First-principles data

PBEsol gives a two-dimensional crystal of ordered Hf0.5Zr0.5Se0.5S1.5 an enthalpy of mixing from the two-dimensional end members HfZrSe4 and HfZrS4 of the same structure type of 1.807 meV/atom.